crystal; symmetry; method; remark; excess enthalpy over a mechanical mixture of Pm-3m Sr3NSb and Pm-3m Mg3NSb [meV per atom]
SrMg2NSb; P4/mmm; DFT (LDA); doubtful: the cell and its end members may not have kept one structure; 92.22
SrMg5N2Sb2; I4/mmm; DFT-PBEsol; doubtful: the cell and its end members may not have kept one structure; 58.40